When gaseous SeCl(NEtMe) is calculated with PBE0-D3(BJ), the d(Se-Cl), centre to ligand is 2.226 Å, the d(Se-N), centre to ligand is 1.780 Å, the IAO charge on the central Se is 0.41 e and the net atomic charge of the central selenium atom by Bader partitioning is 0.69 e.
We ran PBE0-D3(BJ) on gaseous SeCl(OEt) and found that its d(Se-Cl), centre to ligand is 2.170 Å, its d(Se-O), centre to ligand is 1.761 Å, its IAO charge on the central Se is 0.53 e and its net atomic charge of the central selenium atom by Bader partitioning is 0.82 e.